Computed values

1. BaY2O4 (barium yttrium oxide) (Pnma), (001) surface: r2SCAN IP 4.89 eV
2. Ti12O23 (titanium oxide) (C2/m): r2SCAN (remark: the magnetic order is undecided) maximum local moment m_max 0.30 μB, spontaneous magnetization 0.04 T, abs(P(EF)) 38 %, energy advantage of parallel spin alignment over the best alternative arrangement 0.0 meV per magnetic atom
3. Lu4Zr3O10SCl2 (Pm): r2SCAN+rVV10 bulk modulus 79 GPa
4. Cs2RbGaO3 (cesium rubidium gallium oxide) (C2/m): GW (G0W0 from r2SCAN) theoretical E_gap 4.95 eV
5. Na2ScHf2As3S2 (I4/mmm): r2SCAN bulk modulus 71 GPa
6. LiSiB6 (Cmce): r2SCAN theoretical lowest direct bandgap 2.43 eV
7. TiVZnC (titanium vanadium zinc carbide) (P6_3mc): r2SCAN volume 12.7 Å^3/atom
8. IrTa8Si16N32 (Amm2): r2SCAN net magnetic moment μ 0.00 Bohr magnetons per atom
9. intermetallic BaLaPdPt (Pmmn): r2SCAN+rVV10 D_calc 8.78 g cm⁻³, energy above the lowest-energy combination of other phases 14 meV per atom, energy of cohesion 5.14 eV atom⁻¹, density of states at the Fermi energy 0.65 per eV per atom
10. Al4Sb3As (Pmn2_1): HSE06 with spin-orbit coupling theoretical E_gap 1.52 eV
11. InNbO3 (indium niobium oxide) (P2/c): PBEsol net magnetic moment μ 0.00 Bohr magnetons per atom
12. NiHfO3 (R-3): r2SCAN+U D_calc 8.37 g cm⁻³, energy above the lowest-energy combination of other phases 112 meV per atom
13. GaAl3O6 (Ia-3), neutral O vacancy, O-rich: r2SCAN formation energy E_f 6.26 eV
14. intermetallic Hf11Ti35BeAl (Pm): r2SCAN theoretical E_gap 0.00 eV
15. rock-salt SrS (Fm-3m): r2SCAN+rVV10 for the defects, against the other code's G0W0 band edges p-type limit of EF − EV(G0W0) 0.28 eV, n-type Fermi-level limit below the G₀W₀ conduction band edge -1.33 eV
16. Ti16Cu11P16Te8 (P-3m1): r2SCAN theoretical E_gap 0.00 eV
17. TiB2 (titanium boride) (P-3m1): r2SCAN net magnetic moment μ 0.00 Bohr magnetons per atom
18. Ti2MoAl (Pmma): r2SCAN D_calc 5.64 g cm⁻³, energy above the lowest-energy combination of other phases 16 meV per atom, density of states at the Fermi energy 0.67 per eV per atom
19. Na6Li6MgO7 (sodium lithium magnesium oxide) (R-3): r2SCAN+rVV10 net magnetic moment μ 0.00 Bohr magnetons per atom
20. AuIn7Ga8Al16O48 (P2): HSE06 theoretical band gap including spin-orbit coupling 2.45 eV, D_calc 4.93 g cm⁻³, energy above the lowest-energy combination of other phases 120 meV per atom
21. La3As5O12 (R3), (4-3-11) surface: r2SCAN specific surface energy 0.58 J m⁻²
22. SrGeN2 (P2_1/c): r2SCAN formation energy -0.70 eV atom⁻¹
23. Zr3NiO (Cmcm), (010) surface: r2SCAN adsorption energy E_ads of H at the r2SCAN level -1.27 eV
24. Zn7CrTa16O48 (Cmmm), (100) surface: r2SCAN (remark: may be polar) specific surface energy 1.13 J m⁻²